Calculated properties

formula & symmetry & theory & near-Fermi-level density of states (DOS, window half-width ≈ 0.2 eV) [states/eV per atom] \\
\hline
NbIrSi & P-62m & DFT (PBEsol) & 0.808 \\